Simulation summary

Q: What does DFT-PBEsol give for the (101) surface of Ta2Mo5 in I4/mmm (9.4 Å film)?
A: The work function is 3.84 eV.

Task: estimate the DFT-r2SCAN result for a (001) film of Ga2Ti (approximately 12 Å thick, with Al on the outermost Ga sites).
Answer: work function 4.20 eV

Task: estimate the DFT-PBEsol result for the (001) surface of Ta2WO6 in P42/mnm (4.2 Å film).
Answer: work function 3.14 eV

Task: estimate the optPBE-vdW result for the (010) surface of Zr5NbC6 in C2/m (14.7 Å film).
Answer: work function 3.41 eV

Q: What does DFT-PBEsol give for tetragonal In4AgRh5 (110) in P4/mmm, no. 123 (9.0 Å thick film)?
A: The work function is 4.69 eV.

Task: estimate the DFT-PBEsol result for a (110) film of Pt2RhTi3 (~8 Å slab cut parallel to {110} of the tetragonal parent structure, with Ni occupying the outermost Pt sites).
Answer: work function 4.13 eV

Q: What does DFT-PBEsol give for the (010) surface of TiRu3P2 in Pmc21 (20.4 Å film)?
A: The work function is 4.02 eV.

Task: estimate the DFT-r2SCAN result for a (0001) film of Al3Cr (approximately 9 Å thick, with Ga on the outermost Al sites) (remark: doubtful).
Answer: work function 4.37 eV

Task: estimate the HSE12 result for D03 WTa3 (110) (6.9 Å thick film).
Answer: work function 4.96 eV

Q: What does TM give for the (100) surface of YMn2Si2 in I4/mmm (3.8 Å film)?
A: The work function is 4.41 eV.

Q: What does vdW-DF3-opt1 give for the (111) surface of L12 TaRh3 in Pm-3m (4.4 Å film)?
A: The work function is 5.13 eV.

Q: What does DFT-PBEsol give for tetragonal vanadium dioxide (110) in I4/m, no. 87 (14.1 Å thick film)?
A: The work function is 5.52 eV.
As measured, VO2 (P21/c) has a work function of 4.81 eV.

Task: estimate the rev-vdW-DF2 result for trigonal ZrHfCTe (11-20) in P-3m1, no. 164 (3.5 Å thick film).
Answer: work function 4.10 eV

Task: estimate the DFT (LDA) result for hexagonal AlZrMg (10-10) in P-62m, no. 189 (20.4 Å thick film).
Answer: work function 4.00 eV

Task: estimate the DFT-HSE06 result for monoclinic RuTaTi4 (010) in C2/m, no. 12 (6.7 Å thick film).
Answer: work function 4.51 eV

Task: estimate the r2SCAN+rVV10 result for rhombohedral Al4Cu2Co (11-20) in R-3m, no. 166 (5.5 Å thick film).
Answer: work function 4.30 eV

Task: estimate the DFT-PBEsol result for a (100) film of GaAg2SrSi (thickness ≈ 9 Å, indices referred to the ordered cell, Zn substituted for the outermost Ag).
Answer: work function 3.64 eV

Task: estimate the DFT-PBEsol result for monoclinic InPd2Sb (010) in P21/c, no. 14 (9.4 Å thick film) (remark: doubtful: this method may have relaxed the cell to another structure than the given one).
Answer: work function 4.32 eV

Task: estimate the DFT-PBEsol result for tetragonal AgTi2 (100) in I4/mmm, no. 139 (7.3 Å thick film).
Answer: work function 3.60 eV

Task: estimate the DFT-HSE06 result for the (110) surface of Ta2AuAl in P4mm (10.1 Å film).
Answer: work function 4.48 eV

Q: What does DFT-PBEsol give for orthorhombic Nb2HfSb (001) in Cmcm, no. 63 (3.6 Å thick film)?
A: The work function is 3.73 eV.

Q: What does DFT-r2SCAN give for orthorhombic Ru2LaGeN (100) in Cmcm, no. 63 (5.9 Å thick film)?
A: The work function is 3.88 eV.

Q: What does r2SCAN+D3(BJ) give for a sheet of monoclinic Ti2Hf3Se8Te2 in Cm, no. 8 (layer number N = 1)?
A: The work function is 5.21 eV.

Q: What does DFT-r2SCAN give for tetragonal Ni4Cr (110) in I4/m, no. 87 (11.7 Å thick film)?
A: The work function is 4.50 eV.